low-density a-InGaZnO4 containing one V_O, ρ = 4.75 g cm⁻³, 168-atom sample no. 5; HISS + transition-state theory with r²SCAN prefactors (remark: a learned potential made the glass; not checked against measurements; the highest saddle's energy is only estimated; corrected for the glass's own relaxation); log10 of the defect's diffusivity in cm²/s (at 100 °C, Fermi level at the conduction band minimum, with trapping at charge 0): -34.9; log10 of the defect's diffusivity in cm²/s (at 200 °C, Fermi level at the conduction band minimum, with trapping at charge 0): -27.7; log10 of the defect's diffusivity in cm²/s (at 300 °C, Fermi level at the conduction band minimum, with trapping at charge 0): -23.0; log10 of the defect's diffusivity in cm²/s (at 400 °C, Fermi level at the conduction band minimum, with trapping at charge 0): -19.7